Simulation summary

We ran r²SCAN+U on Li$_{2}$AgNpCl$_{8}$ in P$\bar{1}$ and found that its energy of formation is -1.66 eV per atom. When FePt$_{5}$ in P$\bar{6}$2m is calculated with DFT (r2SCAN), the energy of formation is -0.14 eV per atom. When Fe$_{2}$GaO$_{4}$ in C2/c is calculated with r²SCAN+U, the energy of formation is -1.81 eV per atom. We ran r²SCAN+rVV10 on CdC$_{5}$ONH$_{5}$Cl$_{2}$ in C2/c and found that its energy of formation is -0.47 eV per atom. We ran r²SCAN+U on NaCeScCl$_{6}$ in C2/c and found that its energy of formation is -2.37 eV per atom. When HfAuZn$_{11}$ in C2/m is calculated with DFT (r2SCAN), the energy of formation is -0.13 eV per atom. We ran r²SCAN+rVV10 on C$_{16}$H$_{10}$FNOS in P$\bar{1}$ and found that its energy of formation is -0.04 eV per atom. We ran DFT (r2SCAN) on Ti$_{5}$Ga$_{2}$Sn in I4/mcm and found that its energy of formation is -0.44 eV per atom. When RaAgAmSe$_{3}$ in Cmcm is calculated with r²SCAN+rVV10, the energy of formation is -1.62 eV per atom. We ran DFT (r2SCAN) on Mo$_{2}$Rh$_{6}$Pt in C2/m and found that its energy of formation is -0.20 eV per atom. When C$_{12}$H$_{13}$ClO in Cc is calculated with r²SCAN+rVV10, the energy of formation is -0.04 eV per atom. We ran DFT (r2SCAN) on CaLa$_{2}$Sn$_{9}$ in P4/mmm and found that its energy of formation is -0.49 eV per atom. We ran r²SCAN+rVV10 on Cs4K3LiBr8 in R-3m and found that its energy of formation is -1.92 eV per atom. When LaZnPO in R$\bar{3}$m is calculated with DFT (r2SCAN), the energy of formation is -2.09 eV per atom. When LiCrSnF6 in P312 is calculated with r²SCAN+U, the energy of formation is -2.85 eV per atom. When ScZr$_{2}$Ru in Imm2 is calculated with DFT (r2SCAN), the energy of formation is -0.34 eV per atom. When Na$_{4}$ZnMnO$_{6}$ in C2 is calculated with r²SCAN+U, the energy of formation is -1.60 eV per atom. We ran DFT (r2SCAN) on La$_{2}$ScAg$_{2}$ in P4/mbm and found that its energy of formation is -0.16 eV per atom. When ZrTiGe in I4/mmm is calculated with DFT (r2SCAN), the energy of formation is -0.82 eV per atom. We ran DFT (r2SCAN) on ZrMnAu4 in P4/mmm and found that its energy of formation is -0.45 eV per atom. When TlZnGaCl4 in P21/m is calculated with r²SCAN+rVV10, the energy of formation is -1.19 eV per atom. When KNiTiS$_{3}$ in P2$_{1}$/m is calculated with DFT (r2SCAN), the energy of formation is -1.31 eV per atom. We ran DFT (r2SCAN) on TlPb$_{4}$Sb$_{3}$O$_{13}$ in R3m and found that its energy of formation is -1.43 eV per atom. When C$_{14}$H$_{22}$CoN$_{4}$O$_{10}$ in P$\bar{1}$ is calculated with r²SCAN+rVV10, the energy of formation is -0.36 eV per atom.